| compound | symmetry | theory | result | expt. |
|---|---|---|---|---|
| orthorhombic Hf3N2O3 | Cmc2_1, no. 36 | r2SCAN meta-GGA | density 9.169 g/cc; avg. NN distance rNN 2.052 angstrom; a-axis length 3.928 angstrom; unit-cell edge length b 10.58 angstrom; c lattice constant 10.66 angstrom; average distance from the Hf site to its 6 nearest neighbors 2.140 angstrom | - |
| InSb | - | DFT (PBEsol) | density 5.665 g/cc; avg. NN distance rNN 2.824 angstrom; a-axis length 6.522 angstrom; average distance from the In site to its 4 nearest neighbors 2.824 angstrom | density 5.78 g/cm³ (300 K), a = 6.48 Å (cubic) |